Formula; Space group; System; Functional; Remark; Result; lab value
InSc2KSe4; C2/m, monoclinic; -; r²SCAN+rVV10; -; "density ρ 4.58 g cm⁻³; decomposition energy ΔEd (compound minus competing phases) 13 meV/atom; crystal binding energy relative to isolated atoms 4.47 eV atom⁻¹"; -
MoGeSi; Pnma, orthorhombic; -; r2SCAN; -; "shear modulus 140 GPa; Young's modulus of elasticity 336 GPa"; -
Ru2Sr2GeN; Immm, orthorhombic; -; derived from the RPA on formation and cohesion (on PBEsol's orbitals); -; RPA-calculated energy of formation per atom of nitrogen -2.34 eV; -
ThSCl2; Pnma; no spin; r²SCAN+D4; -; calculated Eg 2.65 eV; -
Y2CaTe4; C2/m, monoclinic; -; a learned potential, at 300 K with vibrations, on a structure that the potential relaxed and DFT didn't; -; V(300 K) from an ML potential including phonons 34.23 Å³/atom; -
WCdLiF8; I-4, tetragonal; -; r²SCAN+U; -; atomic volume 11.9 Å³/atom; -
Au2O(PO4); P-1; -; r²SCAN+rVV10; -; "density ρ 6.63 g cm⁻³; decomposition energy ΔEd (compound minus competing phases) 33 meV/atom; crystal binding energy relative to isolated atoms 4.27 eV atom⁻¹"; -
tetragonal MnCaO3; -; -; r2SCAN; -; "largest atomic magnetic moment 2.40 Bohr magnetons; saturation magnetic polarisation Js 0.00 T; energy gain of the FM state over the most stable alternative spin configuration -57 meV per magnetic atom"; MnCaO3 (orthorhombic perovskite, Pnma): ordered moment = 2.75 μB (for Mn)
Pb5Mn2O9; Cm; -; r²SCAN+U; the magnetic order is undecided; net spin moment 0.00 μB per atom; -
In5CsTe8; I-4m2, tetragonal; -; r2SCAN; -; atomic volume 39.2 Å³/atom; -
PtBiTe; P213, cubic; -; r2SCAN; -; "density ρ 11.62 g cm⁻³; decomposition energy ΔEd (compound minus competing phases) -12 meV/atom; crystal binding energy relative to isolated atoms 3.78 eV atom⁻¹; N(EF) 0.47 per eV per atom"; PtBiTe (maslovite, Pa-3): density = 11.81 g/cm³ (calculated from X-ray cell)
Sr3GeH2; Cmcm, orthorhombic; -; r²SCANh; -; formation energy per atom -0.61 eV atom⁻¹; -